NiAl2 [Fm-3m], on the lattice of AuAl2 | SevenNet-0 (machine-learned potential) | bulk elastic modulus 43 GPa
Fe7Co [P-6m2] | MEAM (force field) | bulk elastic modulus 181 GPa